Within r2SCAN+rVV10, monoclinic Mg₃CdZn₂Te₆ in Cm, no. 8 (remark: doubtful: it includes the strain energy of another functional's geometry) is found to have a formation enthalpy of -0.76 eV per atom. Within TPSS, CPb3 in Pmmn (remark: doubtful: it includes the strain energy of another functional's geometry) is found to have a formation enthalpy of 0.88 eV per atom. Within MACE-MPA-0 (machine-learned potential), MoCrIr6 in P4/mmm is found to have a formation enthalpy of -0.26 eV per atom. Within PET-OMAD-S (machine-learned potential), B5Al3N4As4 in R3m is found to have a formation enthalpy of -0.23 eV per atom. Within DFT-PBEsol, orthorhombic BaSrHfS₄ in Cmmm, no. 65 is found to have a formation enthalpy of -1.93 eV per atom. Within DFT-HSE06, tetragonal CrPt₄NiP in P4/mmm, no. 123 (remark: doubtful: it includes the strain energy of another functional's geometry) is found to have a formation enthalpy of -0.47 eV per atom. Within PET-OMAD-S (machine-learned potential), a sheet of Mo2S2SeTe is found to have a formation enthalpy of -0.71 eV per atom. Within LAK, orthorhombic Sr₄TiRuO₈ in Cmmm, no. 65 (remark: doubtful: it includes the strain energy of another functional's geometry) is found to have a formation enthalpy of -2.93 eV per atom. Within optB86b-vdW, AuPF6 in F-43m (remark: doubtful: it includes the strain energy of another functional's geometry) is found to have a formation enthalpy of -2.00 eV per atom. HfScLiCuSn4 in Pmm2 was studied in PET-OMat-S (machine-learned potential), where its formation enthalpy equals -0.33 eV per atom. Within PET-OMAD-S (machine-learned potential), monoclinic MgZnSeTe in Cc, no. 9 is found to have a formation enthalpy of -0.76 eV per atom. orthorhombic BeAg₂SnTe₄ in Ama2, no. 40 was studied in PET-MAD-S 1.6 (machine-learned potential), where its formation enthalpy equals -0.21 eV per atom. Within DFT-PBEsol, Ru4NiPt3Al8 in I4/mmm is found to have a formation enthalpy of -0.88 eV per atom. Within vdW-DF-cx, CaAg2GeO4 in I222 (remark: doubtful: it includes the strain energy of another functional's geometry) is found to have a formation enthalpy of -1.46 eV per atom. Within PET-OMat-S (machine-learned potential), Mg3Y3Au2Cu in P-62m is found to have a formation enthalpy of -0.55 eV per atom. Within DFT-r2SCAN, hexagonal Ba₉Te₂SeC₉ in P-62m, no. 189 is found to have a formation enthalpy of -0.69 eV per atom. orthorhombic Mo₄Cu₃ in Fmmm, no. 69 was studied in vdW-DF2 (remark: doubtful: it includes the strain energy of another functional's geometry), where its formation enthalpy equals 0.32 eV per atom. Within DFT-r2SCAN, orthorhombic GaB₂P₃ in Imm2, no. 44 is found to have a formation enthalpy of -0.35 eV per atom. PbWS2Se2 in P-3m1 was studied in DFT-HSE06 (remark: doubtful: it includes the strain energy of another functional's geometry), where its formation enthalpy equals -0.01 eV per atom. tetragonal YTi₂Ru₃ in P4/mmm, no. 123 was studied in DFT-r2SCAN, where its formation enthalpy equals -0.63 eV per atom. Na3LaCl6 in R3 was studied in DFT-r2SCAN, where its formation enthalpy equals -2.34 eV per atom. tetragonal Y₂Zn₂In in P4/mbm, no. 127 was studied in DFT-PBEsol, where its formation enthalpy equals -0.47 eV per atom. orthorhombic VGe₂ in Pnma, no. 62 was studied in DFT-r2SCAN, where its formation enthalpy equals -0.09 eV per atom. Within DFT-r2SCAN, trigonal Ta₃Cr₂Mo₄ in P-3m1, no. 164 (remark: doubtful: the reference from which the result counts may be unsound) is found to have a formation enthalpy of 0.07 eV per atom.